We ran HSE06 on r2SCAN geometries on an O atom (bonded to 1 In, 2 Ga and 1 Zn; 2.86 Å from the defect) at interstitial H (charge -1; as H on metal; nearest metals Ga at 1.6 Å, Zn at 1.8 Å, Zn at 2.9 Å, Ga at 3.1 Å and Zn at 3.5 Å) in amorphous InGaZnO4 (remark: such values missed their lab check; a learned potential made the glass; usually not the lowest form at this charge; includes a lasting rearrangement of the glass) and found that its C_Q (e²qQ/h) of ¹⁷O is -2.52 MHz.